Within r2SCAN+rVV10, SnErKI6 in No. 149 is found to have a field gradient Vzz (K) of -0.062 ×10²¹ V/m², a field gradient's asymmetry (K) of 0.00, a quadrupole coupling size (K) of 0.091 MHz, a highest NQR line (K) of 0.045 MHz, a field gradient Vzz (Sn) of -0.102 ×10²¹ V/m² and a field gradient's asymmetry (Sn) of 0.00.
Within DFT (r2SCAN), La7PN5 in No. 63 is found to have a field gradient Vzz (P) of -2.27 ×10²¹ V/m² and a field gradient's asymmetry (P) of 0.13.
Within DFT (r2SCAN), InNiLa2 in No. 123 is found to have a field gradient Vzz (La) of 0.11 ×10²¹ V/m², a field gradient's asymmetry (La) of 0.00, a quadrupole coupling size (La) of 0.562 MHz, a highest NQR line (La) of 0.120 MHz, a field gradient Vzz (Ni) of 0.10 ×10²¹ V/m² and a field gradient's asymmetry (Ni) of 0.00.
Within DFT (r2SCAN), AlTa4SiC2 in No. 187 is found to have a field gradient Vzz (Al) of -4.03 ×10²¹ V/m², a field gradient's asymmetry (Al) of 0.00, a quadrupole coupling size (Al) of 14.3 MHz, a highest NQR line (Al) of 4.28 MHz, a field gradient Vzz (Si) of -4.86 ×10²¹ V/m² and a field gradient's asymmetry (Si) of 0.00.
Ag4Au4Te in I4/mmm was studied in DFT (r2SCAN), where its field gradient Vzz (Ag) equals 1.68 ×10²¹ V/m², its field gradient's asymmetry (Ag) equals 0.25, its field gradient Vzz (Te) equals -33.3 ×10²¹ V/m² and its field gradient's asymmetry (Te) equals 0.00.
Within DFT (r2SCAN), Sn4Pd2Ir2La3 in No. 71 is found to have a field gradient Vzz (Pd) of 15.1 ×10²¹ V/m², a field gradient's asymmetry (Pd) of 0.32, a quadrupole coupling size (Pd) of 241 MHz and a highest NQR line (Pd) of 70.8 MHz.
Within r2SCAN+rVV10, NH4ReCl6 in No. 15 is found to have a field gradient Vzz (N) of -0.16 ×10²¹ V/m², a field gradient's asymmetry (N) of 0.90, a quadrupole coupling size (N) of 0.080 MHz, a highest NQR line (N) of 0.078 MHz, a field gradient Vzz (Re) of -10.7 ×10²¹ V/m² and a field gradient's asymmetry (Re) of 0.82.
Within r2SCAN+U+rVV10, VK2Cl4F2 in No. 12 is found to have a field gradient Vzz (F) of 3.95 ×10²¹ V/m² and a field gradient's asymmetry (F) of 0.00.
Co2NbHf2 in No. 71 was studied in DFT (r2SCAN), where its field gradient Vzz (Hf) equals -7.35 ×10²¹ V/m², its field gradient's asymmetry (Hf) equals 0.89, its quadrupole coupling size (Hf) equals 599 MHz, its highest NQR line (Hf) equals 117 MHz, its field gradient Vzz (Nb) equals 8.74 ×10²¹ V/m² and its field gradient's asymmetry (Nb) equals 0.31.
La2CF in R-3m was studied in DFT (r2SCAN), where its field gradient Vzz (F) equals -0.36 ×10²¹ V/m² and its field gradient's asymmetry (F) equals 0.00.
TlNiInBr6 in P312 was studied in r2SCAN+U+rVV10, where its field gradient Vzz (Tl) equals -5.84 ×10²¹ V/m², its field gradient's asymmetry (Tl) equals 0.00, its field gradient Vzz (Ni) equals 0.25 ×10²¹ V/m², its field gradient's asymmetry (Ni) equals 0.02, its quadrupole coupling size (Ni) equals 0.964 MHz and its highest NQR line (Ni) equals 0.482 MHz.
ordered Na1.5Li0.5RuO3 in No. 12 was studied in DFT (r2SCAN), where its field gradient Vzz (Li) equals 0.061 ×10²¹ V/m², its field gradient's asymmetry (Li) equals 0.15, its quadrupole coupling size (Li) equals 0.059 MHz, its highest NQR line (Li) equals 0.030 MHz, its field gradient Vzz (Ru) equals 10.0 ×10²¹ V/m² and its field gradient's asymmetry (Ru) equals 0.04.
ZnK2Br4 in No. 4 was studied in r2SCAN+rVV10, where its field gradient Vzz (Zn) equals 0.76 ×10²¹ V/m², its field gradient's asymmetry (Zn) equals 0.40, its quadrupole coupling size (Zn) equals 2.24 MHz and its highest NQR line (Zn) equals 0.651 MHz.
HfCo4Ga in F-43m was studied in DFT (r2SCAN), where its field gradient Vzz (Hf) equals 0.00 ×10²¹ V/m², its field gradient Vzz (Co) equals -5.06 ×10²¹ V/m², its field gradient's asymmetry (Co) equals 0.00, its quadrupole coupling size (Co) equals 51.3 MHz, its highest NQR line (Co) equals 11.0 MHz and its field gradient Vzz (Ga) equals 0.00 ×10²¹ V/m².
NbZr3 in No. 63 was studied in DFT (r2SCAN), where its field gradient Vzz (Nb) equals 1.58 ×10²¹ V/m², its field gradient's asymmetry (Nb) equals 0.07, its quadrupole coupling size (Nb) equals 12.2 MHz and its highest NQR line (Nb) equals 2.03 MHz.
ScMgKS3 in No. 11 was studied in r2SCAN+rVV10, where its field gradient Vzz (K) equals -0.55 ×10²¹ V/m², its field gradient's asymmetry (K) equals 0.59, its quadrupole coupling size (K) equals 0.805 MHz, its highest NQR line (K) equals 0.425 MHz, its field gradient Vzz (Mg) equals 1.03 ×10²¹ V/m² and its field gradient's asymmetry (Mg) equals 0.50.